[DFT-HSE06] c-Si, nickel substitutional (Ni_Si), charge +1, spin 1/2, about C3v symmetry, nucleus: Si with 1 Ni at 2.28 Å and 3 Si at 2.36 Å, 2.28 Å from the atom with the most spin (remark: sensitive to the k-mesh): integrated spin magnetization in the atom's Voronoi volume = 0.233 electrons, Ns↑ − Ns↓ in the atom's PAW sphere = 0.014 electrons, net p-electron spin within the atom's projector augmented-wave sphere = 0.093 electrons